DFT results

At the r²SCAN+rVV10 level, the reaction Si-CH3 + HBr → Si-Br + CH4 of one molecule with one Si-CH3 bond in organosilicate glass (SiCOH) with one methyl group to three Si (modelled as Si30C10O55H30) (at one 1.83 Å bond picked for a low transition state, with the attacked Si bonded to 3 O and 1 C, and the leaving C to 3 H and 1 Si at angles of 110°, 110° and 112° to the bond, in the product) (remark: the glass is a bond-switching model) shows a Bader charge on the attacked Si atom of 3.17 e and a q_Bader(Br of the molecule) of -0.71 e.
At the r²SCAN+rVV10 level, the reaction Si-O + H2 → Si-H + H-O of one molecule with one Si-O bond in amorphous Si4O5N2 (at one 1.65 Å bond picked as typical, with the attacked Si bonded to 2 O and 2 N, and the leaving O to 2 Si at an angle of 139° to the bond, before the molecule comes) (remark: a learned potential made the glass) shows a Bader charge on the attacked Si atom of 3.18 e and a Bader charge of the leaving oxygen of -1.64 e.
According to r²SCAN+rVV10, the reaction Si-CH3 + HBr → Si-Br + CH4 of one molecule with one Si-CH3 bond in porous low-k organosilicate glass (SiCOH) with two methyl groups per three Si atoms (simulated as Si27C18O45H54) (at one 1.84 Å bond picked for a low transition state, with the attacked Si bonded to 3 O and 1 C, and the leaving C to 3 H and 1 Si at angles of 111°, 111° and 111° to the bond, with the molecule beside it, before it reacts) (remark: the glass is a bond-switching model) has a Bader charge on the attacked Si atom of 3.15 e, a Bader charge of the leaving carbon of -0.78 e, a q_Bader(Br of the molecule) of -0.24 e and an atoms-in-molecules (AIM) net charge of the transferred hydrogen of 0.22 e.
According to r²SCAN+rVV10, the reaction Si-O + HF → Si-F + H-O of one molecule with one Si-O bond in a-Na2Si2O5 (at one 1.61 Å bond picked as typical, with the attacked Si bonded to 4 O, and the leaving O to 2 Si at an angle of 162° to the bond, in the product) (remark: a learned potential made the glass; other bonds change too) has a Bader charge on the attacked Si atom of 3.25 e, a Bader charge of the leaving oxygen of -1.50 e, a q_Bader(F of the molecule) of -0.87 e and an atoms-in-molecules (AIM) net charge of the transferred hydrogen of 0.67 e.